Calculations on (001)-oriented polar orthorhombic ZrO2 (space group Pca2_1) between short-circuited titanium-terminated TiN(111) electrodes (8 cation planes thick, rock-salt TiN strained to fit the film, abrupt single-domain model, polarization counted from cubic fluorite, with 1/2 H added for each outermost cation at its top interface, polarized toward the top interface) with LDA on r2SCAN+rVV10 geometries (remark: the same calculation in HSE06 missed its lab check) yield an electron injection barrier at the electrode from which the polarization points away of 0.75 eV, an electron injection barrier at the electrode to which the polarization points of 0.50 eV, an E_F − E_V at the interface that the polarisation points away from of 3.06 eV and a φ_Bp at the interface where P points from the film into the electrode of 3.32 eV.

With LDA on r2SCAN+rVV10 geometries, we obtain for a wurtzite Ga0.67Sc0.33N(0001) film sandwiched between two Rh(111) electrodes under short-circuit boundary conditions (8 cation layers thick, ordered alloy with minority cations in zigzag chains, fcc Rh strained to match the film, abrupt interfaces, single domain) (remark: the same calculation in HSE06 missed its lab check) an electron injection barrier at the electrode from which the polarization points away of 1.65 eV, an electron injection barrier at the electrode to which the polarization points of 1.93 eV, an E_F − E_V at the interface that the polarisation points away from of 1.45 eV and a φ_Bp at the interface where P points from the film into the electrode of 1.18 eV.

Calculations on a wurtzite Al0.67Sc0.33N(0001) film sandwiched between two Mo(110) electrodes under short-circuit boundary conditions (8 cation planes thick, ordered alloy with zigzag chains of the rarer cation, bcc Mo strained to fit the film, abrupt single-domain model, with Pt in place of the metal of the electrode's first plane at its top interface, polarized away from the top interface) with PBEsol on r2SCAN+rVV10 geometries (remark: the same calculation in HSE06 missed its lab check; an electrode reconstructed) yield an electron injection barrier at the electrode from which the polarization points away of 1.55 eV, an electron injection barrier at the electrode to which the polarization points of 1.07 eV, an E_F − E_V at the interface that the polarisation points away from of 1.12 eV and a φ_Bp at the interface where P points from the film into the electrode of 1.61 eV.

With HSE06 band edges on the r2SCAN+rVV10 line-up, we obtain for a hexagonal wurtzite Al0.67Sc0.33N(0001) slab between the Ti-terminated (111) surfaces of two TiN electrodes shorted together (8 cation planes thick, ordered alloy with zigzag chains of the rarer cation, rock-salt TiN strained to fit the film, abrupt single-domain model, with 1/3 N removed and 1/3 O added for each outermost cation at its top interface, polarized toward the top interface) (remark: this method missed its lab check; the electrode is strained by up to 5.6%) an electron injection barrier at the electrode from which the polarization points away of 0.97 eV, an electron injection barrier at the electrode to which the polarization points of 1.13 eV, an E_F − E_V at the interface that the polarisation points away from of 3.25 eV and a φ_Bp at the interface where P points from the film into the electrode of 3.09 eV.

Calculations on a ferroelectric o-phase (Pca21) HfO2 (001) layer between two grounded Mo (110) contacts (8 cation planes thick, bcc Mo strained to fit the film, abrupt single-domain model, polarization counted from cubic fluorite, with 1/2 N added for each outermost cation at its top interface, polarized toward the top interface) with PBEsol on r2SCAN+rVV10 geometries (remark: the same calculation in HSE06 missed its lab check) yield an electron injection barrier at the electrode from which the polarization points away of 1.61 eV, an electron injection barrier at the electrode to which the polarization points of 1.58 eV, an E_F − E_V at the interface that the polarisation points away from of 2.76 eV and a φ_Bp at the interface where P points from the film into the electrode of 2.78 eV.

Calculations on a short-circuited WN(0001)/Zn0.67Mg0.33O(0001)/WN(0001) capacitor with a wurtzite film and W-terminated electrodes (film 8 cation planes thick, ordered alloy with zigzag chains of the rarer cation, NiAs-type WN electrodes strained to fit it, single polarization domain) with HSE06 band edges on the r2SCAN+rVV10 line-up (remark: this method missed its lab check; an interface reacted; carriers spilled into the film in r2SCAN+rVV10, so barriers and fields reflect a pinned band edge, not the interface) yield an electron injection barrier at the electrode from which the polarization points away of -0.24 eV, an electron injection barrier at the electrode to which the polarization points of -0.36 eV, an E_F − E_V at the interface that the polarisation points away from of 3.69 eV and a φ_Bp at the interface where P points from the film into the electrode of 3.81 eV.

With PBEsol with a finer k-mesh on r2SCAN+rVV10 geometries, we obtain for a shorted capacitor of wurtzite AlN (0001) between Pt(111) electrodes (8 cation planes thick, fcc Pt strained to fit the film, abrupt single-domain model, with 1 N removed and 1 O added for each outermost cation at its top interface, polarized toward the top interface) (remark: the same calculation in HSE06 missed its lab check; an electrode reconstructed) an electron injection barrier at the electrode from which the polarization points away of 2.89 eV, an electron injection barrier at the electrode to which the polarization points of 0.47 eV, an E_F − E_V at the interface that the polarisation points away from of 1.24 eV and a φ_Bp at the interface where P points from the film into the electrode of 3.66 eV.

With r2SCAN+rVV10, we obtain for a polar o-phase (Pca21) Hf0.5Zr0.5O2 (111) layer between two grounded Rh (111) contacts (6 cation planes thick, ordered alloy, fcc Rh strained to fit the film, abrupt single-domain model, polarization counted from cubic fluorite, with 1/2 O added for each outermost cation at its top interface, polarized away from the top interface) (remark: the same calculation in HSE06 missed its lab check) an electron injection barrier at the electrode from which the polarization points away of 2.65 eV, an electron injection barrier at the electrode to which the polarization points of 2.22 eV, an E_F − E_V at the interface that the polarisation points away from of 1.91 eV and a φ_Bp at the interface where P points from the film into the electrode of 2.34 eV.

With r2SCAN+rVV10, we obtain for a shorted capacitor of polar (Pca21) Hf0.5Zr0.5O2 (001) between RuAl(110) electrodes (8 cation planes thick, ordered alloy, CsCl-type RuAl strained to fit the film, abrupt single-domain model, polarization counted from cubic fluorite, with 1/2 H added for each outermost cation at its top interface, polarized away from the top interface) (remark: the same calculation in HSE06 missed its lab check) an electron injection barrier at the electrode from which the polarization points away of 1.48 eV, an electron injection barrier at the electrode to which the polarization points of 1.70 eV, an E_F − E_V at the interface that the polarisation points away from of 3.14 eV and a φ_Bp at the interface where P points from the film into the electrode of 2.92 eV.

With PBEsol with a finer k-mesh on r2SCAN+rVV10 geometries, we obtain for a short-circuited metal-ferroelectric-metal capacitor with (001)-oriented Pca21 Hf0.5Zr0.5O2 and NbN(110) electrodes (8 cation monolayers, chemically ordered, rocksalt NbN epitaxially strained to the ferroelectric, atomically sharp interfaces, monodomain, P referenced to the Fm-3m fluorite phase) (remark: the same calculation in HSE06 missed its lab check) an electron injection barrier at the electrode to which the polarization points of 0.26 eV.

Calculations on a shorted capacitor of tetragonal (P42/nmc) ZrO2 (100) between O-ended RuO2(100) electrodes (8 cation planes thick, clamped to the polar phase's lattice, pseudocubic indices, fourfold axis in the plane along the polar phase's long axis, rutile RuO2 strained to fit the film, single domain) with PBEsol with a finer k-mesh on r2SCAN+rVV10 geometries (remark: the same calculation in HSE06 missed its lab check; an electrode reconstructed; an interface reacted; sensitive to spin) yield an electron barrier height averaged over both interfaces of 2.26 eV and a valence band offset to the electrode Fermi level, averaged over both interfaces of 1.75 eV.

Calculations on a metal–ferroelectric–metal stack (P4mm KNbO3 (001) film, NiAl (001) electrodes with Ni termination, short-circuited) (16 cation planes thick, NbO2 bottom and KO top terminations, NiAl electrodes in the CsCl structure coherently strained to the film, atomically sharp monodomain model, upward polarization (toward the top interface)) with PBEsol on r2SCAN+rVV10 geometries (remark: the same calculation in HSE06 missed its lab check; sensitive to the k-mesh; carriers spilled into the film in r2SCAN+rVV10, so barriers and fields reflect a pinned band edge, not the interface) yield an electron injection barrier at the electrode from which the polarization points away of -0.14 eV, an electron injection barrier at the electrode to which the polarization points of -0.25 eV, an E_F − E_V at the interface that the polarisation points away from of 1.69 eV and a φ_Bp at the interface where P points from the film into the electrode of 1.80 eV.

With PBEsol on r2SCAN+rVV10 geometries, we obtain for (001)-oriented polar orthorhombic Hf0.5Zr0.5O2 (space group Pca2_1) between short-circuited oxygen-terminated RuO2(100) electrodes (8 cation planes thick, ordered alloy, rutile RuO2 strained to fit the film, abrupt single-domain model, polarization counted from cubic fluorite, with 1/2 O removed and 1/2 N added for each outermost cation at its top interface, polarized toward the top interface) (remark: the same calculation in HSE06 missed its lab check; an electrode reconstructed; the film became distorted at an interface) an electron injection barrier at the electrode from which the polarization points away of 3.31 eV, an electron injection barrier at the electrode to which the polarization points of 1.63 eV, an E_F − E_V at the interface that the polarisation points away from of 0.72 eV and a φ_Bp at the interface where P points from the film into the electrode of 2.40 eV.

With HSE06 band edges on the r2SCAN+rVV10 line-up, we obtain for a polar tetragonal (P4mm) BaTiO3(001) slab between the (001) faces of two short-circuited iron electrodes (16 cation planes thick, ending in TiO2 below and BaO above, bcc Fe strained to fit the film, abrupt single-domain model, polarized away from the top interface) (remark: this method missed its lab check; carriers spilled into the film in r2SCAN+rVV10, so barriers and fields reflect a pinned band edge, not the interface) an electron injection barrier at the electrode from which the polarization points away of 0.25 eV, an electron injection barrier at the electrode to which the polarization points of 0.27 eV, an E_F − E_V at the interface that the polarisation points away from of 3.08 eV and a φ_Bp at the interface where P points from the film into the electrode of 3.06 eV.

With LDA on r2SCAN+rVV10 geometries, we obtain for a ferroelectric o-phase (Pca21) HfO2 (111) layer between two grounded Ru (0001) contacts (6 cation planes thick, hcp Ru strained to fit the film, abrupt single-domain model, polarization counted from cubic fluorite, with 1 O removed for each outermost cation at its top interface, polarized toward the top interface) (remark: the same calculation in HSE06 missed its lab check) an electron injection barrier at the electrode from which the polarization points away of 1.62 eV, an electron injection barrier at the electrode to which the polarization points of 1.31 eV, an E_F − E_V at the interface that the polarisation points away from of 2.62 eV and a φ_Bp at the interface where P points from the film into the electrode of 2.93 eV.

Calculations on a hexagonal wurtzite AlN(0001) slab between the Ti-terminated (111) surfaces of two TiN electrodes shorted together (8 cation planes thick, rock-salt TiN strained to fit the film, abrupt single-domain model, with 1/3 N removed for each outermost cation at its top interface, polarized away from the top interface) with TASK on r2SCAN+rVV10 geometries (remark: the same calculation in HSE06 missed its lab check) yield an electron injection barrier at the electrode from which the polarization points away of 1.84 eV, an electron injection barrier at the electrode to which the polarization points of 3.25 eV, an E_F − E_V at the interface that the polarisation points away from of 4.21 eV and a φ_Bp at the interface where P points from the film into the electrode of 2.79 eV.

Calculations on a shorted capacitor of polar (Pca21) Hf0.5Zr0.5O2 (111) between Ru(0001) electrodes (6 cation planes thick, ordered alloy, hcp Ru strained to fit the film, abrupt single-domain model, polarization counted from cubic fluorite, with Zr in place of all the outermost cations at its top interface, polarized toward the top interface) with LDA on r2SCAN+rVV10 geometries (remark: the same calculation in HSE06 missed its lab check) yield an electron injection barrier at the electrode from which the polarization points away of 1.51 eV, an electron injection barrier at the electrode to which the polarization points of 1.76 eV, an E_F − E_V at the interface that the polarisation points away from of 2.46 eV and a φ_Bp at the interface where P points from the film into the electrode of 2.21 eV.

With r2SCAN+rVV10, we obtain for a polar tetragonal (P4mm) BaTiO3(001) slab between the (001) faces of two short-circuited platinum electrodes (17 cation planes thick, ending in TiO2, fcc Pt strained to fit the film, abrupt single-domain model, with Nb in place of all the outermost cations at its top interface, polarized toward the top interface, reached by spontaneous reversal from the opposite polarity) (remark: the same calculation in HSE06 missed its lab check) an electron injection barrier at the electrode from which the polarization points away of 0.43 eV, an electron injection barrier at the electrode to which the polarization points of 0.70 eV, an E_F − E_V at the interface that the polarisation points away from of 1.80 eV and a φ_Bp at the interface where P points from the film into the electrode of 1.53 eV.

With PBEsol with a finer k-mesh on r2SCAN+rVV10 geometries, we obtain for a shorted capacitor of polar (Pca21) Hf0.5Zr0.5O2 (001) between Ti-ended TiN(111) electrodes (8 cation planes thick, ordered alloy, rock-salt TiN strained to fit the film, abrupt single-domain model, polarization counted from cubic fluorite, with Y in place of all the outermost cations and 1/2 O removed for each outermost cation at its top interface, polarized toward the top interface) (remark: the same calculation in HSE06 missed its lab check) an electron injection barrier at the electrode from which the polarization points away of 0.67 eV, an electron injection barrier at the electrode to which the polarization points of 0.44 eV, an E_F − E_V at the interface that the polarisation points away from of 3.35 eV and a φ_Bp at the interface where P points from the film into the electrode of 3.58 eV.

With LDA on r2SCAN+rVV10 geometries, we obtain for a wurtzite Al0.86Sc0.14N(0001) capacitor with shorted WSi2(110) electrodes (8 cation planes thick, ordered alloy with zigzag chains of the rarer cation, tetragonal WSi2 strained to fit the film, abrupt single-domain model) (remark: the same calculation in HSE06 missed its lab check; the electrode is strained by up to 7.7%; an electrode reconstructed) an electron injection barrier at the electrode from which the polarization points away of 1.33 eV, an electron injection barrier at the electrode to which the polarization points of 1.70 eV, an E_F − E_V at the interface that the polarisation points away from of 2.13 eV and a φ_Bp at the interface where P points from the film into the electrode of 1.75 eV.